r²SCAN ΔSCF gives an In atom (neighbours O at 2.09, 2.10, 2.11, 2.14, 2.19 and 2.63 Å; nearest metal In at 3.22 Å; 3.15 Å from the defect) at interstitial H (charge +1; as a hydroxyl; nearest metals Ga at 2.5 Å, In at 2.5 Å, In at 2.6 Å, In at 2.6 Å and In at 3.1 Å) in amorphous indium gallium oxide with an atomic In:Ga ratio of 3:1 (remark: not checked against measurements; a learned potential made the glass; without the cell's charged background, about 0.2 eV higher per unit of positive charge) an In 3d core-level binding energy shift relative to the In average in the defect-free film of 0.04 eV.
HSE06 ΔSCF on r²SCAN geometries gives an In atom (with a share of the trapped electrons; neighbours O at 2.07, 2.12, 2.27 and 2.43 Å; nearest metal Zn at 2.56 Å; 2.67 Å from the defect) at interstitial H (charge -1; as a hydroxyl; nearest metals Zn at 2.4 Å, Zn at 2.5 Å, In at 2.7 Å, In at 2.9 Å and In at 3.0 Å) in amorphous phase of In-Ga-Zn-O with 2:1:2 cation stoichiometry (remark: not checked against measurements; a learned potential made the glass; it may ionize in a larger cell; metals trap two of the electrons, and in HSE06 such forms are almost never as stable as charge +1; includes a lasting rearrangement of the glass; without the cell's charged background, about 0.2 eV higher per unit of positive charge) an In 3d core-level binding energy shift relative to the In average in the defect-free film of -0.89 eV.